Within PBEsol on r²SCAN geometries, interstitial O (2.1 Å into the monoclinic HfO2(010) from the electrode's outer plane; nearest its centre are O at 0.0 Å, Hf at 2.1 Å and Hf at 2.2 Å) in a stack of monoclinic HfO2(010) between TiN(001) electrodes (remark: atoms' shifts narrowly missed their lab check; one small model of the interface; the stack has a lower, rebuilt form; includes a wider rearrangement of the stack; atoms move off their sites) is found to have a defect-induced O 1s XPS binding energy shift in the initial-state approximation for the one atom of the higher-valued of 2 types located 2.8 Å from the center of the defect of 0.77 eV, a change in initial-state N 1s binding energy caused by the defect at one atom 2.8 Å from its centre of -0.05 eV, a change in initial-state O 1s binding energy caused by the defect at one atom 2.9 Å from its centre of 0.08 eV, a change in initial-state N 1s binding energy caused by the defect at one atom 2.9 Å from its centre of 0.02 eV, a change in initial-state N 1s binding energy caused by the defect at one atom 3.0 Å from its centre of 0.38 eV and a change in initial-state O 1s binding energy caused by the defect at one atom 3.0 Å from its centre of -0.49 eV. Within PBEsol on HSE06 geometries, an O vacancy (charge +2; 5.2 Å into the amorphous Al2O3 from the interface; nearest its centre are O at 1.5 Å, Al at 1.9 Å and Al at 2.1 Å) in a stack of amorphous Al2O3 capped with amorphous ZrO2 (remark: atoms' shifts narrowly missed their lab check; one small model of the interface; includes a wider rearrangement of the stack) is found to have a change in initial-state O 1s binding energy caused by the defect at one atom 1.5 Å from its centre of 1.48 eV, a change in initial-state Al 2p binding energy caused by the defect at one atom 1.9 Å from its centre of 0.64 eV, a change in initial-state Al 2p binding energy caused by the defect at one atom 2.1 Å from its centre of 0.93 eV, a change in initial-state O 1s binding energy caused by the defect at one atom 2.4 Å from its centre of 1.15 eV, a defect-induced O 1s XPS binding energy shift in the initial-state approximation for the one atom of the lower-valued of 2 types located 2.5 Å from the center of the defect of 0.52 eV and a defect-induced O 1s XPS binding energy shift in the initial-state approximation for the one atom of the higher-valued of 2 types located 2.5 Å from the center of the defect of 1.38 eV. An O vacancy (charge +2; 2.7 Å into the amorphous Al2O3 from the interface at the Ga face (0001) of GaN; nearest its centre are O at 1.4 Å, Al at 1.7 Å and O at 1.8 Å) in a stack of Al2O3/GaN(0001) was studied in PBEsol on HSE06 geometries (remark: atoms' shifts narrowly missed their lab check; one small model of the interface; the glass has partly ordered; includes a wider rearrangement of the stack; atoms move off their sites), where its change in initial-state O 1s binding energy caused by the defect at one atom 1.4 Å from its centre equals 1.31 eV, its change in initial-state Al 2p binding energy caused by the defect at one atom 1.7 Å from its centre equals 0.51 eV, its change in initial-state O 1s binding energy caused by the defect at one atom 1.8 Å from its centre equals 0.72 eV, its defect-induced Al 2p XPS binding energy shift in the initial-state approximation for the one atom of the lower-valued of 2 types located 1.8 Å from the center of the defect equals -0.05 eV, its defect-induced Al 2p XPS binding energy shift in the initial-state approximation for the one atom of the higher-valued of 2 types located 1.8 Å from the center of the defect equals 0.27 eV and its change in initial-state O 1s binding energy caused by the defect at one atom 1.9 Å from its centre equals 0.75 eV. Al on Hf's site (3.0 Å into the monoclinic HfO2(010) from the electrode's outer plane; nearest its centre are Al at 0.0 Å, O at 1.9 Å and O at 1.9 Å) in a stack of W(110)/m-HfO2(010)/W(110) stack with 5.6 extra O atoms per nm² was studied in PBEsol on r²SCAN geometries (remark: atoms' shifts narrowly missed their lab check; one small model of the interface), where its defect-induced O 1s XPS binding energy shift in the initial-state approximation for the one atom of the lower-valued of 2 types located 3.6 Å from the center of the defect equals -0.04 eV and its defect-induced O 1s XPS binding energy shift in the initial-state approximation for the one atom of the higher-valued of 2 types located 3.6 Å from the center of the defect equals 0.02 eV. A Si dangling bond (backed by three Si) (charge +1; 0.9 Å into the Si from the Si/SiO2 interface at the channel's lower face; nearest its centre are Si at 0.0 Å, Si at 2.3 Å and Si at 2.3 Å) in a stack of Si(001) channel with La-doped HfO2/SiO2 as gate dielectric was studied in PBEsol on HSE06 geometries (remark: atoms' shifts narrowly missed their lab check; one small model of the interface), where its change in initial-state O 1s binding energy caused by the defect at one atom 3.9 Å from its centre equals 0.23 eV, its defect-induced Si 2p XPS binding energy shift in the initial-state approximation for the one atom of the lower-valued of 2 types located 3.9 Å from the center of the defect equals 0.11 eV, its defect-induced Si 2p XPS binding energy shift in the initial-state approximation for the one atom of the higher-valued of 2 types located 3.9 Å from the center of the defect equals 0.31 eV, its defect-induced O 1s XPS binding energy shift in the initial-state approximation for the one atom of the lower-valued of 2 types located 4.0 Å from the center of the defect equals 0.13 eV and its defect-induced O 1s XPS binding energy shift in the initial-state approximation for the one atom of the higher-valued of 2 types located 4.0 Å from the center of the defect equals 0.31 eV. Within PBEsol on HSE06 geometries, a Si dangling bond (backed by three Si, a centre of the Pb family) (charge 0; spin moment 1 μB; 1.0 Å into the Si from the interface; nearest its centre are Si at 0.0 Å, Si at 2.3 Å and Si at 2.3 Å) in a stack of nitrogen-containing SiO2 on the (110) surface of silicon (remark: atoms' shifts narrowly missed their lab check; one small model of the interface) is found to have a change in initial-state O 1s binding energy caused by the defect at one atom 3.7 Å from its centre of 0.01 eV, a defect-induced Si 2p core-level binding energy shift (initial-state approximation, mean of 5 atoms at 3.8 Å from the defect centre) of 0.00 eV, a change in initial-state Si 2p binding energy caused by the defect at one atom 3.9 Å from its centre of -0.01 eV, a change in initial-state O 1s binding energy caused by the defect at one atom 4.1 Å from its centre of -0.01 eV, a change in initial-state O 1s binding energy caused by the defect at one atom 4.2 Å from its centre of -0.01 eV and a change in initial-state Si 2p binding energy caused by the defect at one atom 4.3 Å from its centre of -0.01 eV. C on O's site with added H (charge +3; 0.7 Å into the amorphous InGa3Zn2O8 from the interface; nearest its centre are C at 0.5 Å, H at 0.5 Å and O at 1.6 Å) in a stack of amorphous InGa3Zn2O8 capped with amorphous HfO2 was studied in PBEsol on HSE06 geometries (remark: atoms' shifts narrowly missed their lab check; one small model of the interface; includes a wider rearrangement of the stack; atoms move off their sites; a lower structure may be missing), where its change in initial-state O 1s binding energy caused by the defect at one atom 3.6 Å from its centre equals 0.12 eV, its change in initial-state Hf 4f binding energy caused by the defect at one atom 3.7 Å from its centre equals 0.19 eV, its change in initial-state O 1s binding energy caused by the defect at one atom 3.8 Å from its centre equals -0.08 eV and its change in initial-state O 1s binding energy caused by the defect at one atom 3.9 Å from its centre equals 0.67 eV. Interstitial O (charge 0; 6.2 Å into the amorphous SiO2 from the interface; nearest its centre are O at 0.0 Å, Si at 1.6 Å and Si at 1.6 Å) in a stack of o-HfO2(100) on a-SiO2 was studied in PBEsol on HSE06 geometries (remark: atoms' shifts narrowly missed their lab check; one small model of the interface), where its defect-induced O 1s XPS binding energy shift in the initial-state approximation for the one atom of the higher-valued of 2 types located 4.1 Å from the center of the defect equals 0.17 eV. An O vacancy with added F (charge +1; 0.9 Å into the amorphous Al2O3 from the interface; nearest its centre are F at 0.0 Å, Al at 1.8 Å and Al at 1.8 Å) in a stack of amorphous Al2O3 on the (-201) surface of β-Ga2O3 was studied in PBEsol on HSE06 geometries (remark: atoms' shifts narrowly missed their lab check; one small model of the interface; the glass has partly ordered), where its change in initial-state O 1s binding energy caused by the defect at one atom 3.3 Å from its centre equals 0.52 eV. An O vacancy (3.3 Å into the amorphous HfO2 from the electrode's outer plane; nearest its centre are O at 2.2 Å, Hf at 2.3 Å and O at 2.4 Å) in a stack of amorphous HfO2 sandwiched between two Ru(0001) electrodes was studied in PBEsol on r²SCAN geometries (remark: atoms' shifts narrowly missed their lab check; one small model of the interface; the stack has a lower, rebuilt form), where its change in initial-state O 1s binding energy caused by the defect at one atom 2.2 Å from its centre equals 0.49 eV, its change in initial-state Hf 4f binding energy caused by the defect at one atom 2.3 Å from its centre equals 0.13 eV, its change in initial-state O 1s binding energy caused by the defect at one atom 2.4 Å from its centre equals 0.16 eV, its change in initial-state Hf 4f binding energy caused by the defect at one atom 2.4 Å from its centre equals 0.06 eV, its change in initial-state Hf 4f binding energy caused by the defect at one atom 2.6 Å from its centre equals 0.01 eV and its change in initial-state O 1s binding energy caused by the defect at one atom 3.0 Å from its centre equals 0.18 eV. Within PBEsol on HSE06 geometries, an O vacancy with added F (charge +1; 2.3 Å into the amorphous Al2O3 from the interface; nearest its centre are F at 0.0 Å, Al at 1.7 Å and In at 2.3 Å) in a stack of amorphous InGaZnO4 capped with amorphous Al2O3 (remark: atoms' shifts narrowly missed their lab check; one small model of the interface) is found to have a defect-induced O 1s core-level binding energy shift (initial-state approximation, mean of 2 atoms at 3.5 Å from the defect centre) of 0.29 eV and a change in initial-state O 1s binding energy caused by the defect at one atom 3.6 Å from its centre of 0.43 eV. Within PBEsol on r²SCAN geometries, interstitial H (2.2 Å into the orthorhombic Hf0.5Zr0.5O2 from the electrode's outer plane that the polarization points away from; nearest its centre are H at 0.0 Å, Zr at 1.9 Å and Zr at 2.1 Å) in a stack of orthorhombic Hf0.5Zr0.5O2 thin film between (111)-oriented TiN electrodes, with 5.6 additional oxygen atoms per square nanometer (remark: atoms' shifts narrowly missed their lab check; one small model of the interface; the oxide has a head-to-head domain wall) is found to have a change in initial-state O 1s binding energy caused by the defect at one atom 2.3 Å from its centre of -0.21 eV, a change in initial-state O 1s binding energy caused by the defect at one atom 2.4 Å from its centre of -0.03 eV, a change in initial-state O 1s binding energy caused by the defect at one atom 2.6 Å from its centre of -0.15 eV, a change in initial-state Hf 4f binding energy caused by the defect at one atom 3.3 Å from its centre of -0.14 eV, a defect-induced O 1s core-level binding energy shift (initial-state approximation, mean of 2 atoms at 3.4 Å from the defect centre) of -0.04 eV and a defect-induced Zr 3d XPS binding energy shift in the initial-state approximation for the one atom of the lower-valued of 2 types located 3.5 Å from the center of the defect of -0.11 eV. Interstitial H (charge -1; 2.2 Å into the amorphous SiO2 from the Si0.75Ge0.25/SiO2 interface at the channel's upper face; nearest its centre are H at 0.0 Å, Si at 1.5 Å and O at 2.5 Å) in a stack of HfO2/SiO2 on strained Si0.75Ge0.25(001) lattice-matched in plane to Si was studied in PBEsol on HSE06 geometries (remark: atoms' shifts narrowly missed their lab check; one small model of the interface; the alloy is an ordered stand-in; includes a wider rearrangement of the stack; atoms move off their sites), where its change in initial-state O 1s binding energy caused by the defect at one atom 4.0 Å from its centre equals -0.09 eV. W on Ga's site with added H (charge +4; 2.8 Å into the amorphous InGa3Zn2O8 from the interface; nearest its centre are H at 1.7 Å, W at 1.7 Å and O at 1.9 Å) in a stack of amorphous InGa3Zn2O8 capped with amorphous Al2O3 was studied in PBEsol on HSE06 geometries (remark: atoms' shifts narrowly missed their lab check; one small model of the interface; includes a wider rearrangement of the stack; a lower structure may be missing), where its change in initial-state O 1s binding energy caused by the defect at one atom 1.9 Å from its centre equals 1.19 eV, its change in initial-state O 1s binding energy caused by the defect at one atom 2.1 Å from its centre equals 0.89 eV, its defect-induced initial-state O 1s binding-energy shift for one atom 2.4 Å from the defect center (3rd highest value among 3 site types at that distance) equals 0.50 eV, its defect-induced ΔEB(O 1s) (initial state, one atom 2.4 Å from the defect center, 2nd highest of 3 distinct values there) equals 1.17 eV, its defect-induced initial-state O 1s binding-energy shift for one atom 2.4 Å from the defect center (highest value among 3 site types at that distance) equals 1.47 eV and its change in initial-state O 1s binding energy caused by the defect at one atom 2.5 Å from its centre equals 0.50 eV. An O vacancy (charge 0; 3.9 Å into the amorphous Al2O3 from the interface at the N face (000-1) of Al0.25Ga0.75N; nearest its centre are Al at 1.8 Å, Al at 2.0 Å and Al at 2.1 Å) in a stack of Al2O3/Al0.25Ga0.75N(0001) was studied in PBEsol on HSE06 geometries (remark: atoms' shifts narrowly missed their lab check; one small model of the interface; the glass has partly ordered), where its change in initial-state O 1s binding energy caused by the defect at one atom 3.3 Å from its centre equals -0.04 eV, its change in initial-state O 1s binding energy caused by the defect at one atom 3.4 Å from its centre equals 0.03 eV, its defect-induced O 1s XPS binding energy shift in the initial-state approximation for the one atom of the lower-valued of 2 types located 3.5 Å from the center of the defect equals -0.06 eV and its defect-induced O 1s XPS binding energy shift in the initial-state approximation for the one atom of the higher-valued of 2 types located 3.5 Å from the center of the defect equals 0.00 eV. Within PBEsol on r²SCAN geometries, interstitial H (2.5 Å into the amorphous Al2O3 from the electrode's outer plane; nearest its centre are H at 0.0 Å, O at 1.0 Å and O at 1.5 Å) in a stack of metal-insulator-metal stack (amorphous Al2O3, TiN(001) electrodes, O excess of 5.2 atoms/nm²) (remark: atoms' shifts narrowly missed their lab check; one small model of the interface; the stack has a lower, rebuilt form) is found to have a change in initial-state O 1s binding energy caused by the defect at one atom 3.0 Å from its centre of 0.34 eV, a defect-induced O 1s XPS binding energy shift in the initial-state approximation for the one atom of the lower-valued of 2 types located 3.3 Å from the center of the defect of 0.05 eV, a defect-induced O 1s XPS binding energy shift in the initial-state approximation for the one atom of the higher-valued of 2 types located 3.3 Å from the center of the defect of 0.38 eV and a change in initial-state Ti 2p binding energy caused by the defect at one atom 3.3 Å from its centre of 0.02 eV.